First-principles data

methylated a-SiO2 slab modeling SiOCH, bearing 2.8 Si-CH3 groups and 1.4 OH groups per nm², tricarbonyl(trimethylenemethane)ruthenium adsorbed on a full inhibitor layer of butanoic acid (bound by nPrCOOH + OH* → C4H7O2* + H2O; 0.7 per nm²), 1.45 nm² supercell; optB88-vdW//r2SCAN+rVV10 (remark: not checked against measurements; one patch of a glass that a learned potential made; the slab may have a lower form); molecular ΔE_ads (negative for binding): -0.73 eV